DFT results

Q: What does r2SCAN+rVV10 on rev-vdW-DF2 geometries give for an ordered monolayer of the thiol C12H23F3S (R-SH → RS* + ½ H2, R = 12,12,12-trifluorododecyl) on bare Cu(100) (4.51 molecules per nm², 2 per cell) (remark: this kind of calculation missed its lab check; without the metal adatoms that real thiolates bind; such changes were mostly too negative)?
A: The work function change upon coating is 0.23 eV.